Compound	Space group	Method	Minimum optical phonon frequency ω_min at the Γ point (imaginary modes negative) [cm-1]	⟨ε_∞⟩	Directionally averaged long-wavelength refractive index
KLi2F3	Immm	r2SCAN	134.8	1.985	1.409